First-principles data

- amorphous phase of In-Ga-Zn-O with 1:4:1 cation stoichiometry, O atom (bonded to 2 Ga and 1 Zn; 3.05 Å from the defect) at interstitial H (charge +1; as a hydroxyl; nearest metals Zn at 2.5 Å, Ga at 2.5 Å, Ga at 2.6 Å, Zn at 2.6 Å and Ga at 2.7 Å): LAK on r2SCAN geometries (remark: such values missed their lab check; a learned potential made the glass) C_Q(¹⁷O) 5.37 MHz